amorphous SiO2 with 4.1 OH per nm², reaction [C7H17NO2Si]H* + MoO2Cl2 → [C7H17NO2Si]MoO2Cl* + HCl at a full inhibitor layer of (3-aminopropyl)triethoxysilane (bound by APTES + H* → SiC7H18NO2* + C2H6O; 1.4 per nm²), 1.45 nm² cell | r²SCAN+rVV10 (remark: one patch of a glass that a learned potential made; the slab has a lower form) | Bader partial charge on the reacting N atom in the transition-state structure: -1.18 e | Bader partial charge on the reacting H atom in the transition-state structure: 0.45 e | Bader partial charge on the reacting Mo atom in the transition-state structure: 2.53 e | Bader partial charge on the reacting Cl atom in the transition-state structure: -0.64 e
gaseous Ti(NCO)4, name: tetrakis(isocyanato)titanium | ωB97M-V//ωB97X-D3(BJ) (remark: not checked against measurements) | VIE: 11.02 eV | adiabatic ionization energy: 10.59 eV | vertical first electron affinity: 2.42 eV | EA_ad: 3.15 eV
cubic aluminum (Al) (Fm-3m), free-standing 5.07 nm thick (111) film, 22 atomic layers, 300 K, current along [10-1], by projection on atomic spheres | r2SCAN | relative surface-state contribution to the ballistic conductance (states with over 75% weight within 5 Å of the surface): 0.0 %
InGaZnO4 with an amorphous structure, O atom (bonded to 1 Ga and 3 Zn; 2.45 Å from the defect) at interstitial H (charge -1; as H on metal; nearest metals Zn at 1.7 Å, Zn at 1.8 Å, In at 2.2 Å, Zn at 2.5 Å and In at 3.2 Å) | r2SCAN (remark: such values missed their lab check; a learned potential made the glass; usually not the lowest form at this charge) | ¹⁷O quadrupolar coupling constant C_Q: -1.76 MHz | ηQ: 0.85
β-Ga2O3 (C2/m), F on O's site next to S on O's site, charge +1, on the O site with 3 Ga at 1.84 to 1.94 Å, atom: S with 3 Ga at 2.18 to 2.31 Å, 1 F at 2.80 Å and 1 O at 2.82 Å, part of the defect | HSE06 ΔSCF on r²SCAN geometries (remark: such values missed their lab check, which had only other elements) | S 2p core-level binding energy shift relative to substitutional S on the O site in charge state 0: 0.37 eV
an extra Ti atom in amorphous Ti35Al15N50, relaxed from the largest voids, mean over sites | r2SCAN (remark: a learned potential made the glass) | Bader partial charge of titanium at rest, not at the saddle point: 1.72 e | volume of the Bader basin of Ti at its resting site: 9.3 Å³ | magnetic moment of Ti at rest: 0.1 μB | shortest interatomic distance from Ti after relaxation: 1.97 Å
Mg in hcp Ru at the symmetric tilt grain boundary with boundary plane (10-11) and rotation axis [1-210], one solute atom per 0.66 nm² | r2SCAN (remark: only its sign was checked against measurements) | free-surface minus interface segregation energy per solute atom (Rice-Wang, negative = embrittling), with the most stable site on either fracture surface: -1.57 eV | segregation-induced change in ideal work of fracture per unit area, solute at its most stable site on either fracture surface: -0.38 J/m2
Rh (Fm-3m), free-standing 0.63 nm diameter [110] nanowire, 6 atoms per repeat | r2SCAN (remark: this method missed its lab check on elements' work functions; magnetic here, unlike the bulk, perhaps spuriously) | electron work function: 4.56 eV